Simulation summary

[HISS] N dangling bond (backed by two Si) near the interface of Si4O5N2 on Si(001), 3.7 Å into the amorphous Si4O5N2 from interface 2, total charge 0, reaction: N-H + H′2 → N-H′ + HH′ (remark: one path at one site in one model; not checked against measurements): ΔE_IS relative to a lone neutral passivated DB and H2 gas = -0.01 eV, energy of the activated complex (ref. charge-neutral passivated site alone and free H2) = 3.57 eV, relative energy of the final state (zero = neutral passivated site alone + H2 gas) = 0.14 eV